Calculated properties

Compound, Space group, Case, Functional, Calculated smallest direct gap [eV], experiment
cyclododecasulfur (S), -, "biaxial ε∥ = +3%, (001) plane", evGW0@r2SCAN, 4.226, -
chalcopyrite AgGaSe₂, -, -, revPBE0, 2.121, "band gap = 1.8 eV (chalcopyrite, 298 K, direct)"
rhombohedral TiSn₃S₇Se, "R3m, No. 160", -, evGW@r2SCAN, 1.702, -
orthorhombic BaCaTi₂O₆, "Pmm2, No. 25", -, evGW@r2SCAN, 5.208, -
trigonal Ca₂SbI, "P3m1, No. 156", at the lattice parameters of Ca₂BiI, SCAN, 2.312, -
orthorhombic TiSe₃, "Cmcm, No. 63", "biaxial ε∥ = +1.2%, (010) plane", TASK, 0.452, -
monoclinic In₃AlGaPAs₄, "C2, No. 5", "biaxial ε∥ = -4.5%, (100) plane", PBE0-1/3, 2.226, -
Bi3S3O2, I4/mmm, -, GW (G0W0 from HSE06), 1.022, -
orthorhombic MgCd₂SnO₄, "Imm2, No. 44", -, HSE06, 2.094, -
cubic Li₂PtCl₆, "Fm3̄m, No. 225", -, HSE06, 3.124, -
tetragonal Na₂UF₈, "I4/mmm, No. 139", "biaxial ε∥ = +3.6%, (001) plane", DD-r2SCANH, 8.441, -
triclinic Na₂AlGaSSe₃, "P1, No. 1", at the lattice parameters of Cu₂AlGaSSe₃, PBEsol, 2.276, -